DFT results

Ag2TiSe3 in Fmm2 by HSE06+D3 -> computed direct band gap 0.51 eV, density 5.26 g/cm3